Computed values

Q: What does HSE06-D3(BJ)//r2SCAN+rVV10 with a ωB97M-V cluster correction give for the etch step (*Ge)(*GeH)2GeH + F(g) → (*Ge)(*GeH)2Ge• + HF(g) (F• taking H) on Ge(110) whose top-layer Ge atoms each carry one H (1.36 nm² cell) (remark: not checked against measurements)?
A: The reaction energy from the separated reactants to the separated products is -2.79 eV, the final-state energy before desorption, relative to the separated reactants is -2.93 eV and the desorption energy (E_des) of the gas-phase product is 0.14 eV.